First-principles data

* zinc-blende InP (F-43m), Sn on In's site next to a vacancy of P, charge +2, atom: Sn with 3 P at 2.60 to 2.61 Å, part of the defect: r2SCAN ΔSCF (remark: such values missed their lab check, which had only other elements; one k-point can split like atoms by about 0.3 eV) Sn 3d BE shift referenced to the tin-on-indium defect with charge +1 -0.50 eV, Sn 3d initial-state CLS vs. Sn_In (q = +1) -0.45 eV, Sn 3d XPS shift due to final-state effects (referenced to tin substituting for indium in the +1 charge state) -0.05 eV
* α-gallium mononitride, (Sc<sub>Ga</sub>–Sn<sub>Ga</sub>) defect complex, charge +1, atom: Sn with 4 N at 2.03 to 2.05 Å, part of the defect: PBEsol ΔSCF on r2SCAN geometries (remark: such values missed their lab check, which had only other elements) Sn 3d BE shift referenced to the tin-on-gallium defect with charge +1 -0.03 eV
* diamond-cubic Ge (Fd-3m), As on Ge's site next to Sn on Ge's site, at the measured lattice, charge +1, atom: Sn with 3 Ge at 2.58 to 2.59 Å and 1 As at 2.63 Å, part of the defect: HSE06 ΔSCF on r2SCAN geometries (remark: such values missed their lab check, which had only other elements; one k-point can split like atoms by about 0.3 eV) Sn 3d BE shift referenced to the tin-on-germanium defect with charge 0 0.55 eV
* monoclinic hafnium(IV) oxide, (Sn<sub>Hf</sub>–Ta<sub>Hf</sub>) defect complex, charge +1, atom: Sn with 7 O at 2.02 to 2.51 Å, part of the defect: r2SCAN ΔSCF (remark: such values missed their lab check, which had only other elements) Sn 3d BE shift referenced to the tin-on-hafnium defect with charge 0 0.20 eV, Sn 3d initial-state CLS vs. Sn_Hf (q = 0) 0.19 eV, Sn 3d XPS shift due to final-state effects (referenced to tin substituting for hafnium in the 0 charge state) 0.01 eV
* zinc-blende gallium monoarsenide (F-43m), (S<sub>As</sub>–Sn<sub>Ga</sub>) defect complex, charge 0, atom: Sn with 3 As at 2.68 to 2.69 Å and 1 S at 3.13 Å, part of the defect: HSE06 ΔSCF on r2SCAN geometries (remark: such values missed their lab check, which had only other elements; one k-point can split like atoms by about 0.3 eV) Sn 3d BE shift referenced to the tin-on-gallium defect with charge +1 -1.32 eV